[r²SCAN] Pd₈Ag (I4/mmm), biaxially strained by +1.2% in the (001) plane: strain along the (001) plane normal = -1.815 %
[r²SCAN] rutile ruthenium(IV) oxide, biaxially strained by -2% in the (001) plane: strain along the (001) plane normal = 1.443 %